First-principles data

Calculations on a C atom (in C3H10NOSi; bonded to 3 H and N; one of 2 alike) of the adsorbed product of the step O-SiMe2(NMe2)* + H2O → O-SiMe(NMe2)(OH)* + CH4 (earlier: SiMe2(NMe2)2 binds at O-H and loses NMe2 as HNMe2) on OH-terminated α-cristobalite SiO2(101) bearing 4.9 single Si–OH groups per square nanometer (at a coverage of 0.61/nm²) with HSE06 ΔSCF on r2SCAN+rVV10 geometries (remark: not checked against measurements; the product may have lower forms) yield a core-level C 1s binding-energy shift (relative to C bonded to 3 H and N in gaseous SiMe2(NMe2)2) of 0.07 eV.

With PBEsol ΔSCF on r2SCAN+rVV10 geometries, we obtain for a C atom (in C5H9N2, which has no bond to the surface; bonded to 3 H and N; C-N 1.46 Å) of reacted 1,3-dimethylimidazol-2-ylidene (turned into C5H9N2 (with H from the slab, with no bond to the surface)) on (OH + H)/Si(100)-(2×1) (one pair per dimer, all OH on one side of the row) (at a coverage of 0.85/nm²) (remark: not checked against measurements; other products may be lower) a core-level C 1s binding-energy shift (relative to C bonded to 3 H and N in gaseous IMe) of -0.41 eV.